Simulation summary

We ran r2SCAN+rVV10 on the reaction O-H* + O-SiH2(NEt2)* → (O)2SiH2* + HNEt2 (later ligand exchange; following O-H* + SiH2(NEt2)2 → O-SiH2(NEt2)* + HNEt2; the grafted Si is bonded to one O of the surface) on hydroxylated monoclinic HfO2(-111), with 2.3 terminal OH and 2.3 bridging OH per nm² (1.31 nm² cell) (remark: other bonds change too) and found that its TS bond length of the new H-N bond is 1.37 Å, its TS bond length of the new Si-O bond is 1.93 Å, its saddle-point distance R(O···H) of the bond broken in the reaction is 1.17 Å, its saddle-point distance R(Hf···N) of the bond broken in the reaction is 3.27 Å, its saddle-point distance R(Si···N) of the bond broken in the reaction is 1.85 Å and its TS imaginary frequency (lower bound) is 688 cm⁻¹.

We ran r2SCAN+rVV10 on the reaction N2H4 → NHNH2* + H* (dissociative adsorption) on GaN(10-10) clean surface (0.99 nm² surface cell) and found that its transition-state interatomic distance of the H–N bond made in the reaction is 1.37 Å, its transition-state interatomic distance of the N–Ga bond made in the reaction is 2.06 Å, its R(H-N) in the transition-state geometry, bond broken is 1.28 Å and its lower bound on the TS imaginary frequency is 1138 cm⁻¹.

We ran r2SCAN+rVV10 on the reaction N-H* + Mn(iPr-amd)2 → N-Mn(iPr-amd)* + HiPr-amd (first ligand exchange; iPr-amd = N,N'-diisopropylacetamidinato) on β-Si3N4(0001) surface with 6.0 NH2/nm² and 6.0 NH/nm² (1.50 nm² surface cell) and found that its transition-state interatomic distance of the H–N bond made in the reaction is 1.27 Å, its transition-state interatomic distance of the Mn–N bond made in the reaction is 2.30 Å, its R(N-H) in the transition-state geometry, bond broken is 1.34 Å, its R(Mn-N) in the transition-state geometry, shorter of the two bonds broken is 2.13 Å, its TS bond length of the longer of the two Mn–N bonds that are cleaved is 3.11 Å and its lower bound on the TS imaginary frequency is 1083 cm⁻¹.